First-principles data

LaMg$_2$ZnP$_3$ [P6$_3$/mmc] by r²SCAN → volume 22.7 Å³/atom
ZnTi6N4 [Cmcm] by r²SCAN → magnetic moment 0.00 μB/atom
Ga7AlP8 [F-43m] by G₀W₀@r2SCAN → computed band gap by G0W0 2.40 eV
(01$\bar{1}$8)-oriented Zr$_3$NbC$_2$N$_2$ surface [R$\bar{3}$m] by RPBE → adsorption energy of N by RPBE -0.09 eV
Rb2Se2O5 [P1] by r²SCAN → volume 21.3 Å³/atom
ScMoO$_2$ [C2/c] by r2SCAN+U+rVV10 → volume 13.8 Å³/atom
Na$_3$CuO$_2$ [Ibam] by r²SCAN → magnetic moment 0.00 μB/atom
(041)-oriented Ta$_2$Be$_3$ surface [Cmcm] by r²SCAN → surface energy 2.99 J/m2
GaOF [Pnma] by HSE → computed band gap 5.00 eV
LiRh3Zn4 [I4/mmm] by RPBE (remark: −0.55 eV and −0.34 eV on other faces) → adsorption energy of H by RPBE -0.35 eV
Zr4AlSnC2 [P-6m2] by r²SCAN → density 6.26 g/cm³, energy above competing phases 33 meV/atom, cohesive energy 6.42 eV/atom, states at Fermi level 0.31 per eV per atom
(111)-oriented GdInBr$_6$ surface [C2] by r2SCAN+rVV10 → surface energy 0.24 J/m2
(001)-oriented Zr$_5$Ti$_7$O$_{24}$ surface [Pc] by r²SCAN → surface energy 1.57 J/m2
MnFeAl$_4$ [P4/mmm] by r²SCAN → magnetic moment 0.00 μB/atom
Mn$_2$Ti$_3$O$_8$ [C2/m] by r²SCAN → formation energy -2.90 eV/atom
(101)-oriented Mg$_2$AgGa$_3$ surface [Cmcm] by r²SCAN → work function 3.89 eV
YNiGa [Pnma] by r2SCAN+rVV10 → magnetic moment 0.00 μB/atom
Fe4Ni5Zn [Pmmm], (015) surface by r²SCAN → surface energy 2.15 J/m2
FePd5 [Cmmm], (010) surface by RPBE → adsorption energy of H by RPBE -0.31 eV, adsorption energy of OH by RPBE 0.64 eV, adsorption energy of H less that of OH by RPBE -0.95 eV
aluminum tantalate [C2/m], carbon in an interstitial position (C$_{i}$) by r²SCAN (remark: with one O atom pushed out of its site) → binding energy of one added C atom -4.76 eV, volume that one added C atom takes up 7.0 Å³
(22$\bar{1}$)-oriented Zn$_3$Ta$_2$O$_8$ surface [C2/c] by r²SCAN → surface energy 0.93 J/m2
(114)-oriented Mn$_5$In$_2$Si surface [I4/mmm] by PET-MAD, on structures that it relaxed and DFT didn't (remark: on the second side of (114), next to Mn) → barrier to splitting adsorbed N2 by a learned potential, which relaxed the structures 0.79 eV, transition-state energy for splitting N2 by a learned potential, which relaxed the structures -1.35 eV
KNd$_2$CuS$_4$ [Cmcm] by r2SCAN+rVV10, without spin-orbit coupling, at 300 K → density-of-states mass of the electrons 0.87 mₑ, density-of-states mass of the holes 1.47 mₑ
Rb$_3$InO$_3$ [P2$_1$/c], missing oxygen atom (V$_{O}$) by r2SCAN, against HSE06's band edges → O vacancy's donor level below the conduction-band bottom 1.49 eV, defect's deepest level, from the nearer band edge 1.49 eV